First-principles data

When AlAgSr2 (space group P4/mmm, no. 123) is calculated with DFT-HSE06, the Fermi velocity averaged over the Fermi surface is 4.510 10⁵ m/s.
When Pd2AgZn (space group P4/mmm) (on the lattice of Au2AgZn) is calculated with r2SCAN+D3(BJ)-ATM (remark: doubtful), the Fermi velocity averaged over the Fermi surface is 10.13 10⁵ m/s.